When an undercoordinated C site (three Si neighbors, one dangling bond) to which F has been added near the boundary between SiO2 and the polar planes of 4H-SiC (model 3) (0.9 Å deep in 4H-SiC, interface 2, C-face (000-1) 4H-SiC/SiO2) is calculated with HSE06 (remark: one site in one model; the site was built around H, so may be tight; a lower structure may be missing; not checked against measurements), the binding energy (positive if bound) relative to a free F atom (charge 0 before and after) is 3.41 eV, the binding energy (positive if bound) relative to a free F atom (Fermi level at the VBM of 4H-SiC) is 3.41 eV, the binding energy (positive if bound) relative to a free F atom (Fermi level at mid-gap of 4H-SiC) is 3.41 eV and the binding energy (positive if bound) relative to a free F atom (Fermi level at the CBM of 4H-SiC) is 2.24 eV.